single NbOBr2 sheet adopting the NbOI2 crystal structure, at +4% strain along the halogen-bridged axis with the other axis held, uniform polarization reversal at fixed lattice, s is the path length over all atoms / r²SCAN+rVV10 (remark: not checked against measurements) / energy relative to the start at s = 0.04 Å 2.4 meV per 8-atom cell / energy relative to the start at s = 0.08 Å 8.8 meV per 8-atom cell / energy relative to the start at s = 0.12 Å 13.8 meV per 8-atom cell / energy relative to the start at s = 0.17 Å 9.0 meV per 8-atom cell / energy relative to the start at s = 0.22 Å 5.1 meV per 8-atom cell